Simulation summary

When Pd4Ca3As4 (Pmmm) is calculated with DFT-r2SCAN, the CIE 1976 lightness is 68, the CIELAB a* is -1, the CIELAB b* is 0.00 and the colour coordinate C* (CIELAB) is 1. When InAuNi2 (Fm-3m) is calculated with DFT-r2SCAN, the σ_abs/V for a small spherical nanoparticle in water at λ = 400–700 nm is 20 μm²/μm³ and the σ_abs/V for a small spherical nanoparticle in water at λ = 700–1350 nm is 7.0 μm²/μm³. We ran r²SCAN+U+rVV10 on WHCl6 (P-1) and found that its net magnetic moment μ is 0.00 μ_B/atom. We ran DFT-r2SCAN on Ba2Cu3P4 (Ibam) and found that its 450 nm reflectance is 39 %, its 550 nm reflectance is 39 %, its 633 nm reflectance is 37 % and its 650 nm reflectance is 37 %. We ran DFT-r2SCAN on ZnNi3Sr3 (Cmcm) and found that its strontium 4d density of states at the Fermi energy per eV per strontium atom is 0.42, its nickel 3d density of states at the Fermi energy per eV per nickel atom is 0.57 and its zinc 3d density of states at the Fermi energy per eV per zinc atom is 0.010. When Li5BS4 (Pmmn) is calculated with r²SCAN shifted to the HSE06 gap, the a-axis refractive index at 589 nm is 2.05, the b-axis refractive index at 589 nm is 2.11 and the refractive index along the c axis at 589 nm is 2.04. We ran r²SCAN+rVV10 on K2LaPuS4 (P2/m) and found that its ⟨V_Bader⟩(K) is 21.2 Å^3, its ⟨V_Bader⟩(La) is 21.3 Å^3, its ⟨V_Bader⟩(Pu) is 21.0 Å^3 and its ⟨V_Bader⟩(S) is 34.3 Å^3. We ran DFT-r2SCAN on double perovskite NbInBa2O6 and found that its effective mass of electrons is 2.50 m_e. When Y2Pt4GaSn3 (P-4m2) is calculated with DFT-r2SCAN, the maximum ρλ over the transport axes is 26.2 ×10⁻¹⁶ Ω m². We ran r²SCAN+U on TiFe2Ba3O9 (P-3m1) and found that its formation enthalpy is -2.60 eV per atom. We ran DFT-r2SCAN on Rh3Nb13 (Amm2) and found that its D(EF) is 0.75 per eV per atom. We ran DFT-HSE06 on SrRu2AsP (I4mm) and found that its computed band gap is 0.00 eV. When Al3Ni2CoHf3 (P-62m) is calculated with DFT-r2SCAN, the 450 nm reflectance is 53 %, the 550 nm reflectance is 58 %, the 633 nm reflectance is 58 % and the 650 nm reflectance is 58 %. We ran DFT-r2SCAN on Al8YSr3 (R3m) and found that its interband imaginary permittivity ε″ at 0.5 eV is 95, its interband imaginary permittivity ε″ at 0.75 eV is 46, its interband imaginary permittivity ε″ at 1 eV is 27, its interband imaginary permittivity ε″ at 1.25 eV is 21, its interband imaginary permittivity ε″ at 1.5 eV is 24 and its interband imaginary permittivity ε″ at 2 eV is 19. When Cu2Ca2Si (C2/c) is calculated with DFT-r2SCAN, the plasma frequency ωp is 1.94 eV, the root mean square (RMS) electron velocity on the Fermi surface is 3.48 ×10⁵ m/s, the electrical resistivity times electron MFP is 49.7 ×10⁻¹⁶ Ω m², the smallest intraband plasma frequency is 1.43 eV, the max. plasma freq. is 2.29 eV and the ρλ along the most favorable axis is 40.4 ×10⁻¹⁶ Ω m². When ScCu2Si (Cmcm) is calculated with DFT-r2SCAN, the minimum Cu–Si interatomic distance is 2.41 Å and the minimum Sc–Si interatomic distance is 2.72 Å. We ran r²SCAN+rVV10 on demicheleite-(Br) (BiSBr) and found that its shear modulus is 13.2 GPa, its E is 33.9 GPa, its ν is 0.28, its calculated density is 6.50 g cm⁻³, its bulk modulus −V(∂P/∂V) is 24.6 GPa and its Ranganathan–Ostoja-Starzewski anisotropy index is 0.93. In the lab, BiSBr (Pnma) shows a density of 6.83 g/cm³ (298 K, X-ray). When V2CrS6 (P2/c) is calculated with r²SCAN+rVV10, the elastic constant C11 is 43.2 GPa, the elastic constant C12 is 13.1 GPa, the elastic constant C13 is 36.1 GPa, the elastic constant C22 is 108 GPa, the elastic constant C23 is 17.1 GPa and the elastic constant C33 is 76.9 GPa. When Ga5Co2Zr (I4/mmm) is calculated with DFT-r2SCAN, the interband imaginary permittivity ε″ at 0.5 eV is 38, the interband imaginary permittivity ε″ at 0.75 eV is 36, the interband imaginary permittivity ε″ at 1 eV is 29, the interband imaginary permittivity ε″ at 1.25 eV is 26, the interband imaginary permittivity ε″ at 1.5 eV is 22 and the interband imaginary permittivity ε″ at 2 eV is 20. We ran DFT-r2SCAN on PdNiLa3 (P21/m) and found that its σ_abs/V for a small spherical nanoparticle in water at λ = 400–700 nm is 20 μm²/μm³ and its σ_abs/V for a small spherical nanoparticle in water at λ = 700–1350 nm is 4.5 μm²/μm³. When MoW2Nb (Immm) is calculated with DFT-r2SCAN, the mean Bader charge on niobium atoms is 0.77 e, the mean Bader charge on tungsten atoms is -0.31 e and the mean Bader charge on molybdenum atoms is -0.14 e. We ran r²SCAN+U on MoIn2NaF8 (C2/m) and found that its F 2p electron count per atom (filled states) is 5.6 and its occupied F 2p band center relative to the valence band maximum is -4.31 eV. We ran r²SCAN+rVV10 on CaSrN (C2/m) and found that its CIE 1976 lightness is 52, its CIELAB a* is 3, its CIELAB b* is -5 and its colour coordinate C* (CIELAB) is 6. We ran DFT-r2SCAN on Na2Nb2MoS6 (R32) and found that its cell volume per atom is 19.1 Å3/atom.